Simulation summary

At the PW91 level, K4SnTe4 (P-43m, #215) (remark: doubtful) shows a mean electron effective mass of 0.47 electron masses.